Computed values

- orthorhombic MgPtTiO4 (space group Imma, no. 74), -1% [001] uniaxial strain: PBEsol average volume per atom 11.8 A^3/atom